Computed values

Calculations on D022 VAl3 (I4/mmm) with r2SCAN yield a volume per atom of 14.4 A^3/atom.
Calculations on CaMo6Te6 (No. 174) with LDA yield a calculated energy gap between occupied and unoccupied states of 0.000 eV.
Calculations on a slab model of the (001) surface of Al2Cr (~12 Å thick) with PBEsol yield a total magnetic moment per atom of 0.81 μB/atom.
Calculations on RhTaZn2 (No. 35) with PET-MAD-S 1.6 (machine-learned potential) (remark: doubtful: it relaxed to a cell whose proportions differ from the given one's by over 8%) yield a G_VRH of 61.17 GPa, a Young's modulus (Voigt–Reuss–Hill average) of 159.6 GPa, a C11 of 217.1 GPa, a C12 of 92.90 GPa, a C13 of 114.0 GPa and a C33 of 159.0 GPa.
With PBEsol, we obtain for Ag2Cd3Pd4 (No. 71) a volume per atom of 16.4 A^3/atom.
Calculations on Ge3Mn4SiSr2 (No. 38) with optB86b-vdW (remark: doubtful: the result may owe much to the strain of another method's geometry) yield a largest atomic spin magnetic moment of 3.197 Bohr magnetons.
Calculations on a neutral Se vacancy in Pb4S3Se (Fmm2) (32-atom cell, from the pure elements) with SevenNet-l3i5 (machine-learned potential) yield a ΔE_f of 1.75 eV.
Calculations on AgCl7Rb2 (No. 12) with PBEsol (remark: without LO-TO splitting) yield an ω_max(Γ) of 354 cm^-1.
With PBEsol+DMFT, we obtain for the (0001) surface plane of Au2Co3Ta2 (No. 166) (film 6.6 angstroms in thickness) a long-time d-shell moment in the paramagnet (maximum over sites) of 1.042 Bohr magnetons, a largest instantaneous d-electron local moment of 1.626 Bohr magnetons and a quasiparticle mass enhancement 1/Z of 2.357.
Calculations on the (010) surface of Sr3SeTe2 (Immm) (13.0 Å film) with PBEsol yield a surface energy per unit area of 0.33 J/m².
With r2SCAN, we obtain for neutral Bi on the Mn site in Bi2Mn2Ra (No. 139) (25-atom supercell, elemental reference states) (remark: doubtful: it includes the strain energy of another functional's geometry) a ΔE_f of 2.34 eV.
With HSE06, we obtain for a Zr substitutional on Ta in Au5Ta (No. 38) (1 of 6 replaced) a substitution energy E_sub of -1.50 eV.
Calculations on a neutral Br vacancy (4-fold site) in Br4Na2Sn (No. 65) (28 atoms/cell) with LDA yield a M_tot per cell of 0.996 Bohr magnetons and a largest atomic spin magnetic moment of 0.339 Bohr magnetons.
Calculations on the (1 0 0) surface plane of FeNi3 (No. 129) (film 3.7 angstroms in thickness) with PBEsol yield a density of states within about 0.2 eV of the Fermi energy of 1.448 states/eV per atom, a spin polarisation near the Fermi level of -76.26 % and a largest atomic spin magnetic moment of 2.807 Bohr magnetons.
Calculations on the (1 1 0) surface plane of Pb3Se3SnTe (No. 99) (film 6.3 angstroms in thickness) with r2SCAN yield an electron affinity χ of 2.99 eV.
Calculations on neutral In on the Y site in GeInS4Y (No. 4) (28-atom supercell, elemental reference states) with PBEsol yield a ΔE_f of 4.29 eV.
With r2SCAN, we obtain for an O substitutional on As (site 2 of 3) in As5In6P (No. 146) (1 of 20 replaced) (remark: doubtful) a substitution energy E_sub of -0.56 eV.
Calculations on neutral Se on the P site in GaP3Se4Y8 (No. 166) (32 atoms/cell) with r2SCAN yield an average outward breathing displacement of the defect's nearest neighbours of 0.077 Å and a largest host-atom relaxation distance of 0.088 Å.
Calculations on CPtSc3 (No. 74) with r2SCAN yield a density of states within about 0.4 eV of the Fermi energy of 0.788 states/eV per atom.
Calculations on a Mn substitutional on Rh in BiRhS2 (No. 166) (25% Mn-doped) with PBEsol+DMFT yield a long-time d-shell moment in the paramagnet (maximum over sites) of 3.969 Bohr magnetons and a largest instantaneous d-electron local moment of 4.100 Bohr magnetons.
Calculations on a Sn substitutional on Ge (site 2 of 5) in C9Ge5Si2 (No. 1) (1 of 15 replaced) with vdW-DF3-opt1 yield a density of states within about 0.4 eV of the Fermi energy of 0.159 states/eV per atom.
Calculations on AuCu2Sn3 (P63/mmc) with rSCAN yield a density of states within about 0.4 eV of the Fermi energy of 0.301 states/eV per atom.
Calculations on Zr substituting for Sc in Sc2Ru3Ni (R-3m) (1 in 8) with PBEsol yield a substitution energy E_sub of 0.05 eV.
With MGGAC, we obtain for the (0 1 0) surface plane of PtSc2Sn (No. 11) (film 8.8 angstroms in thickness) a calculated E_g of 0.00 eV.